Y substituting for Al adjacent to C substituting for N in wurtzite AlN (q = +3, point group C1) was studied in r2SCAN (remark: the structure may be metastable in r2SCAN), where its d(C–N) at the defect equals 1.397 Å and its total magnetic moment (spin contribution) equals 0 μ_B.
A C atom (in C8H19N2OW; bonded to N and 3 C; one of 2 alike) of the adsorbed product of the step O-W(NtBu)2(NMe2)* + H2O → O-W(NtBu)2(OH)* + HNMe2 (earlier: W(NtBu)2(NMe2)2 binds at O-H and loses NMe2 as HNMe2) on hydroxylated (-111) surface of monoclinic HfO2 with 2.3 terminal and 2.3 bridging OH groups per nm² (coverage 0.76 × 10¹⁴ cm⁻²) was studied in r2SCAN+rVV10 (remark: the product may have lower forms), where its C-N bond distance equals 1.49 Å, its C–C bond length equals 1.53 Å and its perpendicular height above the outermost heavy atom of the adsorbate-free substrate equals 1.9 Å.
Within r2SCAN, C substituting for B adjacent to Al substituting for B in hexagonal BN (charge state -1, C1 symmetry, experimental lattice parameters) (remark: the defect's name may not fit its relaxed structure) is found to have a length of the shortest C–N bond at the defect center of 1.313 Å and a total magnetic moment (spin contribution) of 0 μ_B.